Simulation summary

Task: estimate the SevenNet-0 (machine-learned potential) result for a (110) slab of MgZnO₂ (P4/mmm, No. 123) (d_slab = 10.5 Å).
Answer: surface energy γ 0.71 J/m2

Q: What does DFT (r2SCAN) give for the (001) surface of marcasite FeTe2 (Pnnm) (5.8 Å film) (remark: doubtful)?
A: The work function φ is 4.81 eV.